When a free-standing (101) slab of polar orthorhombic (Pca21) HfO2 with 10 cation layers (polar axis along c, clean surfaces) is calculated with r2SCAN+rVV10 (remark: not checked against measurements; it may have no barrier to the lower form; only metastable), the spacing between cation layers 1 and 2 (counted from the polarization's positive face) is 1.813 Å, the spacing between cation layers 2 and 3 (counted from the polarization's positive face) is 1.736 Å, the spacing between cation layers 3 and 4 (counted from the polarization's positive face) is 1.751 Å, the spacing between cation layers 4 and 5 (counted from the polarization's positive face) is 1.885 Å, the spacing between cation layers 5 and 6 (counted from the polarization's positive face) is 1.823 Å and the spacing between cation layers 6 and 7 (counted from the polarization's positive face) is 1.820 Å.